Simulation summary

We ran r²SCAN on ScZrGa2 in Amm2 and found that its R(450 nm) is 39 %, its R(550 nm) is 47 %, its R(633 nm) is 48 % and its R(650 nm) is 48 %.
When Ni6SnTe2 in I4mm is calculated with r²SCAN, the Ni-3d N(EF) per eV per Ni atom is 0.59, the Sn-5s N(EF) per eV per Sn atom is 0.026, the Sn-5p N(EF) per eV per Sn atom is 0.27, the Te-5s N(EF) per eV per Te atom is 0.027 and the Te-5p N(EF) per eV per Te atom is 0.41.
When Ba3Th2ZrAs6 in C2/m is calculated with r2SCAN+rVV10, the energy above the convex hull is 21 meV/atom, the atomisation energy per atom is 5.13 eV per atom, the calculated density is 6.53 g/cm^3 and the SOC-corrected formation energy is -1.488 eV per atom.
We ran r2SCAN+rVV10 on Tl2Cu3(AsF6)F6 in R-3m and found that its nearest-neighbour As–F distance is 1.74 angstrom, its nearest-neighbour Cu–F distance is 1.93 angstrom and its nearest-neighbour Tl–F distance is 2.66 angstrom.
When CrPt9Ga2 in P4/mmm is calculated with r²SCAN, the Vzz at the Ga nucleus is -0.01 ×10²¹ V/m².
When Co2N in Pnnm is calculated with r²SCAN, the bulk modulus K is 199 GPa.
When HgSnBrCl in Pm is calculated with r2SCAN+rVV10, the CBM effective mass is 0.47 m_0.
When Mg4Ir2B3 in C2/m is calculated with r²SCAN, the dNN(B–B) is 1.69 angstrom, the nearest-neighbour Ir–B distance is 1.99 angstrom and the nearest-neighbour Mg–B distance is 2.35 angstrom.
When CeBr2F in R3m is calculated with HSE06, the calculated band gap is 4.26 eV.
We ran r2SCAN+U on BaSrVF6 in P-31c and found that its average Bader volume of Ba is 26.7 Å3, its average Bader volume of Sr is 17.4 Å3, its average Bader volume of V is 10.5 Å3 and its average Bader volume of F is 17.8 Å3.
When Na2CuPt2O6 in C2/m is calculated with r2SCAN shifted to the HSE06 gap, the index of refraction at 589 nm for light polarized perpendicular to the ab-plane is 1.95, the real part of the refractive index for E ∥ a at 589 nm is 2.29 and the refractive index along the b axis at 589 nm is 2.30.
When Ba2NiSn6 in P-3m1 is calculated with r²SCAN (remark: metallic, and in good metals electrons carry most of the heat), the ratio of bulk to shear moduli (K/G) is 1.71, the speed of longitudinal sound waves is 2.95 km/s, the shear wave velocity is 1.69 km/s, the Debye sound velocity vD is 1.88 km/s, the Debye temperature θD is 181 K and the minimum lattice thermal conductivity is 0.37 W m⁻¹ K⁻¹.
We ran r²SCAN on CrFe2Rh5 in Pbam and found that its net spin moment is 0.69 μB per atom.
We ran r²SCAN on Ce2Ir3Cu in R-3m and found that its V/N is 17.6 A^3/atom.
When Hf6RuSn2 in P-62m is calculated with r²SCAN, the Vzz at the Ru nucleus is 17.8 ×10²¹ V/m², the quadrupole asymmetry parameter for ruthenium is 0.00, the size of the Ru NMR quadrupolar coupling CQ is 198 MHz, the highest Ru NQR frequency is 59.5 MHz, the Vzz at the Sn nucleus is 16.4 ×10²¹ V/m² and the quadrupole asymmetry parameter for tin is 0.00.
When Sc2Ru3Al2 in C2/m is calculated with r²SCAN, the Sc-3d N(EF) per eV per Sc atom is 0.19, the Ru-4d N(EF) per eV per Ru atom is 0.24 and the Al-3p N(EF) per eV per Al atom is 0.14.
When LiIn(IO3)4 in P-1 is calculated with r2SCAN+rVV10, the m* of holes at 17° from the normal to (100) is 2.5 m_0, the effective mass of holes at 15° to the c-axis is 8.0 m_0 and the hole effective mass at 9° from the normal to the ac plane is 16 m_0.
We ran r²SCAN on Hf4Rh3Cu in I4/mmm and found that its size of the Cu NMR quadrupolar coupling CQ is 3.82 MHz and its highest Cu NQR frequency is 1.91 MHz.
When Ca2Pt4GaGe3 in P-4m2 is calculated with r²SCAN, the unscreened Drude plasma frequency ħω_p is 4.57 eV, the smallest principal Drude plasma energy ħω_p is 2.64 eV, the energy of the lowest-lying plasmon is 14.20 eV, the −Re(ε)/Im(ε) at a wavelength of 633 nm is 0.78, the solar energy absorption of an opaque layer is 35 % and the daylight transmission at 10 nm thickness is 37 %.
We ran r²SCAN on Au7Zn2 in P-3m1 and found that its Re(ε) at 633 nm is -15 and its imaginary part of the dielectric function at 633 nm is 4.4.
We ran r²SCAN on Y3Cu2Au4 in C2/m and found that its average Bader charge of Y is 1.80 e, its average Bader charge of Cu is -0.30 e and its average Bader charge of Au is -1.20 e.
We ran r2SCAN shifted to the HSE06 gap on ScAlO3 perovskite in Pnma and found that its real part of the refractive index for E ∥ a at 589 nm is 1.97, its refractive index along the b axis at 589 nm is 1.93 and its c-axis refractive index at 589 nm is 1.98.
We ran r2SCAN+rVV10 on C3H8ON2 in P2_12_12 and found that its electron density-of-states effective mass is 1.1 m_0, its conduction band effective density of states Nc at 300 K is 3e+19 cm^-3, its gap to the next-higher conduction band is 0.58 eV, its effective mass of a hole (m*h) is 6.8 m_0, its valence band DOS mass is 10 m_0 and its 300 K effective density of valence-band states NV is 8.1e+20 cm^-3.
We ran r²SCAN on Hf2TiRh in P4/mmm and found that its ΔHf is -0.48 eV per atom.